DFT results

Calculations on Pb2TiSnO6 (space group Pmm2, #25) (+1.5% biaxial strain in the (100) plane, other dimensions held) with revPBE yield an electron effective mass of 0.57 m_0.

With DFT (PBE), we obtain for Ba2HfZrO6 (space group Fm-3m, #225) (+3% uniaxial strain along [110]) a hole eff. mass (directional harmonic avg.) of 1.257 m_0, a strain-induced change in total energy of 9.272 meV atom⁻¹ and a uniaxial tensile stress (negative in compression) of 6.727 GPa.

Calculations on Nb2W2Mo (space group Cm, #8) (+3% biaxial strain in the (001) plane) with r2SCAN meta-GGA yield a cell parameter a of 13.59 angstrom, a unit-cell parameter b of 4.691 angstrom, a lattice parameter c of 2.710 angstrom, a mass density of 12.61 g/cm3, an average nearest-neighbor distance ⟨dNN⟩ of 2.710 angstrom and a shortest W–X distance (X in the first shell) of 2.710 angstrom.

With DFT (PBEsol), we obtain for MoReS4 (space group Cm, #8) (+2.4% uniaxial strain along [010]) an average DOS within approximately ±0.2 eV of the Fermi level of 0.505 states/eV per atom.

Calculations on Zn10SSe8Te (space group Cm) (-3% biaxial strain in the (001) plane, other dimensions held) with DFT (PBEsol) yield a calculated energy band gap of 1.0 eV.

Calculations on ZrTaW2N4 (space group R-3m, #166) with DFT (PBE) yield an average DOS within approximately ±0.2 eV of the Fermi level of 0.480 states/eV per atom.

With DFT (PBEsol), we obtain for ScNi6C2Te2 (space group Pm) a shortest C–X distance (X in the first shell) of 1.805 angstrom and a distance from carbon to the furthest atom in its first coordination sphere of 2.030 angstrom.

Calculations on MgZnSSe (space group P3m1) with DFT-LDA yield a hole eff. mass (directional harmonic avg.) of 0.384 m_0.

Calculations on ordered Ge2.5Sn0.5N4 (space group Pm, #6) with rev-vdW-DF2 (remark: doubtful) yield a hole eff. mass (directional harmonic avg.) of 4.059 m_0.

With PET-MAD-S 1.6 (machine-learned potential), we obtain for ordered Hf0.75Zr0.25O2 (space group P-42m, #111) (+2% biaxial strain in the (001) plane, other dimensions held) a strain-induced change in total energy of 16.72 meV atom⁻¹ and a mean in-plane normal stress in the tension-positive convention of 11.50 GPa.

With HSE06@PBE, we obtain for GaAl3As3Sb (space group Cm) (+3% shear strain between [001] and [010]) a calculated minimum direct band gap of 1.675 eV.

With DFT (PBE), we obtain for B2 TiCu (started as CsCl type) (remark: doubtful: it includes the strain energy of another functional's geometry) an E − E(P3m1) of -138.6 meV atom⁻¹.